Relaxed structures from a DFT study of 4H-SiC (P63mc) with V on 1.56% of the Si sites (7.6×10²⁰ cm⁻³); periodic array of neutral dopants, site beside 4 C (quasi-cubic), at the undoped r2SCAN lattice

They can include metastable forms, forms that only their symmetry keeps from distorting, and reference structures, such as a clean host or a free molecule. Many lattices were held, and may come from another functional.

A doped cell (64 C, 63 Si and 1 V atoms, net moment 1 μB), relaxed in r2SCAN on the undoped crystal's lattice:
128
Lattice="0 0 10.0772 12.3113 0 0 -6.1556 10.6619 0" pbc="T T T"
Si -1.546 2.68 0.003
Si 1.546 2.68 0.003
Si 4.618 2.666 0
Si 7.693 2.666 0
Si -3.077 5.332 0.002
Si 0 5.333 0
Si 3.077 5.332 0.002
Si 6.156 5.329 0
Si -4.607 7.983 0.003
Si -1.537 7.995 0
Si 1.537 7.995 0
Si 4.607 7.983 0.003
Si -3.061 10.66 0.003
Si 0 10.661 0.002
Si 3.061 10.66 0.003
C 0 0 1.938
C 3.081 -0.001 1.89
C 6.156 -0.001 1.89
C 9.23 -0.001 1.89
C -1.54 2.668 1.89
C 1.54 2.668 1.89
C 4.617 2.665 1.888
C 7.694 2.665 1.888
C -3.077 5.331 1.89
C 0 5.331 1.888
C 3.077 5.331 1.89
C 6.156 5.331 1.888
C -4.615 7.994 1.89
C -1.538 7.996 1.888
C 1.538 7.996 1.888
C 4.615 7.994 1.89
Si 0 1.782 2.523
Si 3.078 1.777 2.52
Si 6.156 1.777 2.52
Si 9.233 1.777 2.52
Si -1.539 4.445 2.521
Si 1.539 4.445 2.521
Si 4.617 4.442 2.52
Si 7.695 4.442 2.52
Si -3.076 7.107 2.521
Si 0 7.108 2.52
Si 3.076 7.107 2.521
Si 6.156 7.107 2.52
Si -4.612 9.771 2.523
Si -1.537 9.773 2.521
Si 1.537 9.773 2.521
Si 4.612 9.771 2.523
C 0 1.782 4.421
C 3.078 1.777 4.414
C 6.156 1.777 4.415
C 9.233 1.777 4.414
C -1.539 4.445 4.414
C 1.539 4.445 4.414
C 4.617 4.442 4.415
C 7.695 4.442 4.415
C -3.076 7.107 4.414
C 0 7.108 4.414
C 3.076 7.107 4.414
C 6.156 7.108 4.414
C -4.612 9.771 4.421
C -1.537 9.772 4.414
C 1.537 9.772 4.414
C 4.612 9.771 4.421
Si 0 0 5.038
Si 6.156 0 5.039
Si -1.54 2.669 5.037
Si 1.54 2.669 5.037
Si 4.617 2.665 5.039
Si 7.695 2.665 5.039
Si -3.077 5.331 5.039
Si 0 5.332 5.038
Si 3.077 5.331 5.039
Si 6.156 5.331 5.039
Si -4.614 7.994 5.037
Si -1.538 7.996 5.038
Si 1.538 7.996 5.038
Si 4.614 7.994 5.037
Si -3.074 10.661 5.037
Si 3.074 10.661 5.037
C 0 0 6.941
C 6.156 0 6.926
C -1.54 2.671 6.922
C 1.54 2.671 6.922
C 4.617 2.665 6.928
C 7.695 2.665 6.928
C -3.077 5.331 6.926
C 0 5.331 6.927
C 3.077 5.331 6.926
C 6.156 5.331 6.928
C -4.612 7.993 6.922
C -1.539 7.996 6.927
C 1.539 7.996 6.927
C 4.612 7.993 6.922
C -3.072 10.66 6.922
C 3.072 10.66 6.922
Si 1.554 0.897 7.548
Si 10.758 0.897 7.548
Si 6.156 8.868 7.548
Si 4.619 0.888 7.559
Si 7.692 0.888 7.559
Si 0 3.555 7.557
Si 3.078 3.556 7.559
Si 6.156 3.554 7.559
Si 9.233 3.556 7.559
Si -1.539 6.219 7.558
Si 1.539 6.219 7.558
Si 4.615 6.218 7.559
Si 7.696 6.218 7.559
Si -3.077 8.884 7.557
Si 0 8.885 7.558
Si 3.077 8.884 7.557
C 1.618 0.934 9.423
C 10.694 0.934 9.423
C 6.156 8.794 9.423
C 4.628 0.888 9.454
C 7.683 0.888 9.454
C 0 3.557 9.452
C 3.083 3.564 9.454
C 6.156 3.554 9.453
C 9.228 3.564 9.454
C -1.538 6.22 9.453
C 1.538 6.22 9.453
C 4.611 6.21 9.454
C 7.7 6.21 9.454
C -3.075 8.883 9.452
C 0 8.884 9.453
C 3.075 8.883 9.452
V 0 0 10.028
